[DD-RSH-CAM] zinc-blende AlAs in F-43m, Au on Al's site: emission width at 300 K (electron capture at charge 0) = 0.26 eV
[r²SCAN+rVV10 with PBEsol's Born charges and ε∞] perovskite polymorph of CaHfO3, (110) film at 0% biaxial strain, space group P-1, pseudocubic axes a ≤ b, single domain at 0 K and fixed strain (remark: not checked against measurements): permittivity between fields of ±1 MV/cm (normal to the film) = 31.3, polarization induced by 1 MV/cm (normal to the film) = 2.68 μC/cm², energy density stored at 1 MV/cm (normal to the film) = 1.33 J/cm³
[RPBE//rev-vdW-DF2] the reaction RuCl2* + H* → RuCl* + HCl* on Al-terminated RuAl(100) (remark: this method puts whole depositions too far uphill): reaction energy (each species adsorbed separately) = 1.02 eV
[TASK] interstitial H near the interface of amorphous Al2O3 on β-Ga2O3(-201), 1.2 Å into the amorphous Al2O3 from interface 2, bonded to 1 O at charge +1, bonded to 1 Ga at charge -1 (remark: one site in one model; a metastable level in HSE06; the same calculation in HSE06 missed its lab check): transition level above valence band of β-Ga2O3 (0/-1) = 1.36 eV
[r²SCAN+rVV10] AlMe2Cl adsorbed on Si0.5Ge0.5(100), with OH on each dimer's Si and H on its Ge, on alternate sides of the row, coverage 0.82 per nm², intact (remark: one random arrangement of the alloy): net Bader charge on the adsorbate = 0.03 e, vacuum level shift on adsorption = 0.58 eV
[HSE06] anatase TiO2, Li(i): distance from the Li atom to its nearest neighbour, O (charge +1) = 1.87 Å
[r2SCAN] hexagonal La2O3, nearest-neighbor N(O)–V(La) pair, in its lowest form at each charge (remark: the supercell may bias an open shell's anisotropy; not checked against measurements): lowest principal value of the elastic dipole (positive if it expands the crystal) (charge +1, Fermi level at the valence band top) = -4.0 eV, middle principal value of the elastic dipole (positive if it expands the crystal) (charge +1, Fermi level at the valence band top) = -1.7 eV, highest principal value of the elastic dipole (positive if it expands the crystal) (charge +1, Fermi level at the valence band top) = 5.1 eV
[CCSD(T)//ωB97X-D3(BJ)] homogeneous gas reaction NiCl2 + SiH3 → NiCl + SiH3Cl (abstraction route) (remark: the same calculation in ωB97M-V missed its lab check on transition metals' reaction enthalpies): reaction enthalpy at 298 K = -90.7 kJ/mol
[ωB97M-V//ωB97X-D3(BJ)] gas-phase dissociative ionization e⁻ + RhCp(CO)(NMe3) → Rh(CO)(NMe3) + Cp⁺ + 2 e⁻ (remark: not checked against measurements): thermochemical threshold energy at 0 K = 11.29 eV
[r²SCAN+rVV10] amorphous SiO2 with 4.1 OH/nm², gain peak (mostly the symmetric C-H stretch of CH3 bonded to N) in the infrared difference spectrum (after less before, reacting groups only, field normal to the surface, 20 cm-1 line width) of the step O-H* + SiMe3(NMe2) → O-SiMe2(NMe2)* + CH4, 1.5 nm² cell (remark: such values missed their lab check in r2SCAN+rVV10; one small patch, and a learned potential made the glass; noisy force constants; the product may have lower forms): harmonic wavenumber = 2989 cm-1
[r²SCAN+rVV10] Ag single atom + 21.8° 5/7 tilt GB (N-N bonds) in free-standing h-BN monolayer (remark: this method missed its lab check): binding energy (at its deepest site, against the free atom, positive if bound) = 0.32 eV, energy relative to the free atom (at the transition state for passing through) = 4.48 eV, energy relative to bulk Ag (at its deepest site) = 2.84 eV, energy relative to bulk Ag (at the transition state for passing through) = 7.65 eV, energy relative to an adatom on the pristine sheet (at its deepest site) = -0.03 eV, energy relative to an adatom on the pristine sheet (at the transition state for passing through) = 4.78 eV
[transition-state theory on r²SCAN+rVV10] single Mo adatom on Ta(110) with Cu in a quarter of its top layer (remark: not checked against measurements; the added element's arrangement is assumed): rate per path of hopping in the easiest direction (25 °C) = 2.4e-10 s⁻¹, rate per path of hopping in the easiest direction (100 °C) = 7.4e-06 s⁻¹, rate per path of hopping in the easiest direction (250 °C) = 0.97 s⁻¹, rate per path of hopping in the easiest direction (400 °C) = 670 s⁻¹